According to PBE0-D4//rev-vdW-DF2, solid Zn(C8H17N2)2 (C8H17N2 has SMILES C=C([N-]N(C)C)C(C)(C)C) (molecular solid crystallizing in P-1, primitive cell containing 2 formula units) (remark: the same calculation in rev-vdW-DF2 missed its lab check on differences between like compounds) has a static sublimation energy without vibrational contributions of 98.6 kJ mol⁻¹, a latent heat of sublimation at 298 K, estimated by subtracting 2RT from the static energy of 93.6 kJ mol⁻¹ and a static sublimation energy (D4 dispersion term only) of 115.1 kJ mol⁻¹.
According to ωB97M-V//ωB97X-D3(BJ), the gas-phase dissociation TeO2(OH)⁻ → TeO(OH)⁻ + O (remark: not checked against measurements) has a ΔE_diss(0 K) of 4.79 eV.
According to RPBE on rescaled r2SCAN geometries (VASP), the Ru vacancy at the intrinsic stacking fault on (111) in cubic ruthenium (Fm-3m) (remark: not checked against measurements) has a segregation energy at the site closest to the fault plane (negative = bound) of 0.046 eV and a minimum segregation energy among sites near the fault, negative if attractive of -0.082 eV.
According to DFT-PBEsol, orthorhombic ScAlGe (Cmcm) (r2SCAN-relaxed structure, a < c < b) has a G/A (ballistic) across (001) of 0.333 ×10¹⁵ S/m², a G/A (ballistic) across (100) of 0.473 ×10¹⁵ S/m², a G/A (ballistic) across (010) of 0.326 ×10¹⁵ S/m², a G/A (ballistic) across (110) of 0.457 ×10¹⁵ S/m², a G/A (ballistic) across (101) of 0.428 ×10¹⁵ S/m² and a G/A (ballistic) across (011) of 0.341 ×10¹⁵ S/m².
According to binary-encounter-Bethe (BEB) theory on Hartree-Fock orbitals with an ωB97M-V threshold, gaseous Ge(vinyl) (name: vinylgermanium) (remark: not checked against measurements) has a total electron-impact ionization cross section Q_ion(50 eV) of 9.10 Å², a total electron-impact ionization cross section Q_ion(70 eV) of 9.09 Å², a total electron-impact ionization cross section Q_ion(100 eV) of 8.43 Å², a total electron-impact ionization cross section Q_ion(200 eV) of 6.28 Å², a total electron-impact ionization cross section Q_ion(500 eV) of 3.52 Å² and a total electron-impact ionization cross section Q_ion(1000 eV) of 2.09 Å².
According to a mean-field microkinetic model on RPBE//rev-vdW-DF2 (worse than guessing on published processes), thermal ALD of RuSi on Ru/Si-terminated CsCl-type RuSi(110) from Ru(chd)(CO)3, then SiH4 (doses: 10 Pa for 2 s then 100 Pa for 10 s, with 5 s purges, chd: 1,3-cyclohexadiene) (remark: this model missed its lab check; growth from the precursor alone may be false; the model has no sink for the precursor's carbon, so any that stays limits growth; no growth of RuSi; that may be false, as this functional puts deposition too far uphill) has a net Ru loading per cycle at T = 400 °C of 0.00 atoms/nm² and a net Si loading per cycle at T = 400 °C of 0.00 atoms/nm².
According to r2SCAN+rVV10, one Xe atom in Si40O40N18C10H14 model of amorphous SiOCN with 11 at.% hydrogen (TS, one cell's bottleneck, 9 Si/6 N/3 O ring, center 1.75 Å from nearest pristine-glass atom, min. contact 2.48 Å (Xe–H)) (remark: the glass is a bond-switching model) has a Bader effective charge of xenon of 0.03 e, a displacement of the most displaced atom of the amorphous host of 1.00 angstrom and a strain energy E_strain of the host glass of 0.94 eV.
At the rev-vdW-DF2 level, a single I-for-Ti substitution 4.2 Å deep in the Si-terminated C49-TiSi2(021) slab (axes a < c < b) (remark: the real surface would probably be partly covered by its own adatoms) shows an I z-coordinate relative to the top atoms of the clean slab (positive towards vacuum) of -3.83 angstrom, an I offset from the lattice site of 0.79 angstrom, a distance between I and the closest Si atom of 2.60 angstrom, a distance between I and the closest Ti atom of 2.88 angstrom, a partial charge on I from Bader analysis of -0.42 e and a maximal displacement magnitude among host atoms of 0.72 angstrom.
According to DD-PBE0 + transition-state theory with r2SCAN prefactors, H at an interstitial site in amorphous In-Ga oxide (In:Ga = 3:1 at. ratio) (180-atom model no. 5) (remark: a learned potential made the glass; the activation energy is too high, to judge by measurements) has a log10 of the defect diffusion coefficient in cm²/s for charge state +1 at 100 °C of -22.3, a log10 of the defect diffusion coefficient in cm²/s for charge state +1 at 200 °C of -17.8, a log10 of the defect diffusion coefficient in cm²/s for charge state +1 at 300 °C of -14.9 and a log10 of the defect diffusion coefficient in cm²/s for charge state +1 at 400 °C of -12.8.
At the PBEsol on HSE06 geometries level, v(Si)-H(i) in β-silicon carbide (3C phase, defect charge -1, total spin 1, near-C3v symmetry) (remark: such values missed their lab check; not corrected for spin contamination) shows a spin-spin contribution to the zero-field splitting D of 1724 MHz and a magnitude of the transverse zero-field splitting from dipolar spin-spin coupling alone of 0.00 MHz.
At the HISS level, an interstitial H atom near the interface of Al2O3 with Al0.25Ga0.75N(0001) (5.0 Å into the amorphous Al2O3 from interface 1, the Ga face, (0001), of Al0.25Ga0.75N against Al2O3, bonded to 1 O at charge +1, bonded to 2 Al at charge -1, Fermi level at the VBM of Al0.25Ga0.75N, against H2 molecules) (remark: one site in one model; not checked against measurements) shows a ΔE_f, charge state +1 of -3.08 eV.
At the HISS level, a Si dangling bond (backed by two Si and one Ge, a model of the Pb1 centre) near the interface of SiO2 on Si0.5Ge0.5(001) strained to Si (1.0 Å into the Si0.5Ge0.5 from interface 1, total charge +1, reaction: Si-H + H on an anion → bare Si + H2) (remark: one path at one site in one model; the reactants have a lower arrangement; the same calculation in HSE06 missed its lab check) shows an energy of the initial structure minus the summed energies of a lone neutral dangling bond, a gas-phase H2 molecule and a hole at the Si0.5Ge0.5 VB maximum of 0.19 eV.